Ti3N2 (P-3m1) by r2SCAN => electron occupation of the 3d subshell per titanium atom 2.6, barycentre of the filled part of the Ti 3d band referenced to the Fermi energy -2.74 eV, electron occupation of the 2p subshell per nitrogen atom 4.2, barycentre of the filled part of the N 2p band referenced to the Fermi energy -5.61 eV
CuHg2GaS4 (I-4) by r2SCAN => electron occupation of the 3d subshell per copper atom 9.7, centroid of the occupied Cu 3d PDOS (E_VBM = 0) -1.51 eV, electron occupation of the 5d subshell per mercury atom 10, centroid of the occupied Hg 5d PDOS (E_VBM = 0) -7.03 eV, electron occupation of the 4s subshell per gallium atom 1.0, centroid of the occupied Ga 4s PDOS (E_VBM = 0) -8.67 eV
Pt12Cu3Al (P4/mmm) by r2SCAN => electron occupation of the 5d subshell per platinum atom 9.0, barycentre of the filled part of the Pt 5d band referenced to the Fermi energy -3.51 eV, electron occupation of the 3d subshell per copper atom 9.7, barycentre of the filled part of the Cu 3d band referenced to the Fermi energy -2.36 eV, electron occupation of the 3p subshell per aluminum atom 2.1, barycentre of the filled part of the Al 3p band referenced to the Fermi energy -5.17 eV
A15 Nb3Si by r2SCAN => electron occupation of the 4d subshell per niobium atom 4.3, barycentre of the filled part of the Nb 4d band referenced to the Fermi energy -1.97 eV, electron occupation of the 3p subshell per silicon atom 2.8, barycentre of the filled part of the Si 3p band referenced to the Fermi energy -3.29 eV
BaInNpO6 (P-31c) by r2SCAN => electron occupation of the 5p subshell per barium atom 5.9, centroid of the occupied Ba 5p PDOS (E_VBM = 0) -10.04 eV, electron occupation of the 5s subshell per indium atom 0.5, centroid of the occupied In 5s PDOS (E_VBM = 0) -5.06 eV, electron occupation of the 5p subshell per indium atom 0.7, centroid of the occupied In 5p PDOS (E_VBM = 0) -2.97 eV
YAc3O6 (R-3) by r2SCAN => electron occupation of the 2p subshell per oxygen atom 4.8, centroid of the occupied O 2p PDOS (E_VBM = 0) -1.20 eV
Y3Mg3Ag2Ga (P-62m) by r2SCAN => electron occupation of the 4d subshell per yttrium atom 2.2, barycentre of the filled part of the Y 4d band referenced to the Fermi energy -1.60 eV, electron occupation of the 4d subshell per silver atom 9.7, barycentre of the filled part of the Ag 4d band referenced to the Fermi energy -5.28 eV, electron occupation of the 4s subshell per gallium atom 1.5, barycentre of the filled part of the Ga 4s band referenced to the Fermi energy -6.47 eV
Ba2BiCu4O8 (Cmmm) by r2SCAN+U => electron occupation of the 5p subshell per barium atom 5.9, barycentre of the filled part of the Ba 5p band referenced to the Fermi energy -11.14 eV, electron occupation of the 6s subshell per bismuth atom 1.8, barycentre of the filled part of the Bi 6s band referenced to the Fermi energy -8.46 eV, electron occupation of the 6p subshell per bismuth atom 1.3, barycentre of the filled part of the Bi 6p band referenced to the Fermi energy -3.92 eV
Ag2GaGeS4 (I-4) by r2SCAN => electron occupation of the 4d subshell per silver atom 9.8, barycentre of the filled part of the Ag 4d band referenced to the Fermi energy -4.17 eV, electron occupation of the 4s subshell per gallium atom 1.0, barycentre of the filled part of the Ga 4s band referenced to the Fermi energy -9.30 eV, electron occupation of the 4p subshell per gallium atom 1.7, electron occupation of the 4s subshell per germanium atom 1.6
ScAg7Zn5 (Imm2) by r2SCAN => electron occupation of the 3d subshell per scandium atom 1.9, barycentre of the filled part of the Sc 3d band referenced to the Fermi energy -1.65 eV, electron occupation of the 4d subshell per silver atom 9.9, barycentre of the filled part of the Ag 4d band referenced to the Fermi energy -5.13 eV, electron occupation of the 3d subshell per zinc atom 10, barycentre of the filled part of the Zn 3d band referenced to the Fermi energy -7.73 eV
SbCl4F (I-4) by r2SCAN+rVV10 => electron occupation of the 2p subshell per fluorine atom 5.6, centroid of the occupied F 2p PDOS (E_VBM = 0) -4.23 eV
RuAgSb6 (C2/m) by r2SCAN+rVV10 => electron occupation of the 5p subshell per antimony atom 3.3, barycentre of the filled part of the Sb 5p band referenced to the Fermi energy -3.26 eV
C12H4F6 (C2/c) by r2SCAN+rVV10 => electron occupation of the 2p subshell per carbon atom 2.6, centroid of the occupied C 2p PDOS (E_VBM = 0) -5.24 eV, electron occupation of the 1s subshell per hydrogen atom 0.7, centroid of the occupied H 1s PDOS (E_VBM = 0) -6.07 eV, electron occupation of the 2p subshell per fluorine atom 5.3, centroid of the occupied F 2p PDOS (E_VBM = 0) -5.90 eV
Ba4AgTe3 (Pmmm) by r2SCAN+rVV10 => electron occupation of the 4d subshell per silver atom 9.9, barycentre of the filled part of the Ag 4d band referenced to the Fermi energy -5.25 eV, electron occupation of the 5p subshell per barium atom 6.0, barycentre of the filled part of the Ba 5p band referenced to the Fermi energy -14.65 eV, electron occupation of the 5s subshell per tellurium atom 1.9, barycentre of the filled part of the Te 5s band referenced to the Fermi energy -11.42 eV
Sr2LaPaBi4 (P2/m) by r2SCAN+rVV10 => electron occupation of the 5d subshell per lanthanum atom 1.9, electron occupation of the 4f subshell per lanthanum atom 0.2, centroid of the occupied La 4f PDOS (E_VBM = 0) -0.91 eV, electron occupation of the 6d subshell per protactinium atom 2.8, electron occupation of the 5f subshell per protactinium atom 1.6, centroid of the occupied Pa 5f PDOS (E_VBM = 0) -0.86 eV
Cs2GdYO4 (P-3m1) by r2SCAN => electron occupation of the 5p subshell per cesium atom 5.9, centroid of the occupied Cs 5p PDOS (E_VBM = 0) -7.98 eV, electron occupation of the 5d subshell per gadolinium atom 1.2, centroid of the occupied Gd 5d PDOS (E_VBM = 0) -1.71 eV, electron occupation of the 4f subshell per gadolinium atom 7.1, centroid of the occupied Gd 4f PDOS (E_VBM = 0) -2.10 eV